DFT results

ωB97X-D3(BJ) predicts that gaseous MoCl4(OiPr)⁺ (singlet, cation of: tetrachloro(isopropoxo)molybdenum) (remark: the ion is at best metastable) has a largest ∠Cl–Mo–O of 169 °.